DFT results

compound	symmetry	method	result
monoclinic barium diselenite (BaSe2O5)	#15	r2SCAN+rVV10	dNN(Se–O) 1.66 Å; dNN(Ba–O) 2.81 Å
orthorhombic Ni2GeP	#57	r²SCAN	dNN(Ni–P) 2.26 Å; dNN(Ni–Ge) 2.42 Å
Y3IrPd2Sn3	P-62m	r²SCAN	dNN(Ir–Sn) 2.77 Å; dNN(Pd–Sn) 2.83 Å; dNN(Y–Ir) 3.01 Å
triclinic Cr2MoSiO6	#1	r2SCAN+U	dNN(Si–O) 1.73 Å; dNN(Cr–O) 1.93 Å; dNN(Mo–O) 2.08 Å
monoclinic Rb2Tm2ZrS6	#12	r2SCAN+rVV10	dNN(Zr–S) 2.59 Å; dNN(Tm–S) 2.69 Å; dNN(Rb–S) 3.28 Å
Y2MnGa3	P63/mmc	r²SCAN	dNN(Mn–Ga) 2.70 Å; dNN(Y–Ga) 3.10 Å
Cs4(O2)6Br	Im-3	r²SCAN	shortest O–O bond length 1.26 Å; dNN(Cs–O) 3.11 Å; dNN(Cs–Br) 3.98 Å
orthorhombic SrPdO2	#63	r²SCAN	dNN(Pd–O) 2.04 Å; dNN(Sr–O) 2.52 Å
NiVO4	Imma	r2SCAN+U	dNN(V–O) 1.68 Å; dNN(Ni–O) 1.87 Å
tetragonal Sc3Cu2Cd	#123	r²SCAN	dNN(Sc–Cu) 2.79 Å; dNN(Sc–Cd) 3.07 Å
orthorhombic Au2Al	#62	r²SCAN	dNN(Au–Al) 2.64 Å
hexagonal YPd2	#191	r²SCAN	shortest Pd–Pd bond length 2.57 Å; dNN(Y–Pd) 3.11 Å
orthorhombic Zr5In2Ge2	#64	r²SCAN	shortest Ge–Ge bond length 2.64 Å; dNN(Zr–Ge) 2.70 Å; dNN(Zr–In) 2.94 Å
YPtZn3	Cmcm	r²SCAN	dNN(Pt–Zn) 2.50 Å; shortest Zn–Zn bond length 2.53 Å; dNN(Y–Pt) 3.02 Å
monoclinic AgSn2BrCl4	#12	r2SCAN+rVV10	dNN(Ag–Cl) 2.74 Å; dNN(Sn–Cl) 2.80 Å; dNN(Sn–Br) 3.12 Å
orthorhombic CuSi3P4	#42	r²SCAN	dNN(Cu–P) 2.25 Å; dNN(Si–P) 2.25 Å
rhombohedral ScHf3Fe4	#166	r²SCAN	dNN(Hf–Fe) 2.67 Å; dNN(Sc–Fe) 2.71 Å
tetragonal manganese dioxide (MnO2)	#87	r2SCAN+U	dNN(Mn–O) 1.88 Å
Ba6IrAg2Au	P21/c	r²SCAN	dNN(Ba–Ir) 3.02 Å; dNN(Ba–Au) 3.26 Å; dNN(Ba–Ag) 3.45 Å
rhombohedral Li2MgMnF6	#146	r2SCAN+U	dNN(Li–F) 1.91 Å; dNN(Mg–F) 1.97 Å; dNN(Mn–F) 2.08 Å
monoclinic Ba6As2NTe	#14	r2SCAN+rVV10	dNN(Ba–N) 2.72 Å; dNN(Ba–As) 3.27 Å; dNN(Ba–Te) 3.34 Å
rutile iridium oxide	-	r²SCAN	dNN(Ir–O) 1.96 Å
orthorhombic ScAg6Zn5	#65	r²SCAN	dNN(Ag–Zn) 2.67 Å; dNN(Sc–Ag) 2.84 Å
monoclinic Tl2Ag2ThS4	#12	r2SCAN+rVV10	dNN(Ag–S) 2.53 Å; dNN(Th–S) 2.81 Å; dNN(Tl–S) 3.20 Å
tetragonal CoGaAlO4	#91	r2SCAN+U	dNN(Al–O) 1.79 Å; dNN(Ga–O) 1.97 Å; dNN(Co–O) 2.08 Å
Na2PbTeSe	Cmcm	r2SCAN+rVV10	dNN(Na–Se) 2.80 Å; dNN(Pb–Te) 3.07 Å
monoclinic Mg8Cu2In	#12	r²SCAN	dNN(Mg–Cu) 2.58 Å; dNN(Mg–In) 3.00 Å
orthorhombic NiPd14Cu	#38	r²SCAN	dNN(Ni–Pd) 2.63 Å; dNN(Pd–Cu) 2.66 Å; shortest Pd–Pd bond length 2.71 Å
tetragonal Ta5Mo4Rh	#123	r²SCAN	dNN(Ta–Mo) 2.74 Å; dNN(Ta–Rh) 2.78 Å
cubic calcium polonide (CaPo)	#225	r2SCAN+rVV10	dNN(Ca–Po) 3.25 Å
orthorhombic V12Zn3Ga	#47	r²SCAN	shortest V–V bond length 2.37 Å; dNN(V–Zn) 2.65 Å; dNN(V–Ga) 2.67 Å
monoclinic CuAuSe3S	#11	r²SCAN	dNN(Cu–S) 2.27 Å; dNN(Se–S) 2.28 Å; dNN(Cu–Se) 2.44 Å; dNN(Au–Se) 2.49 Å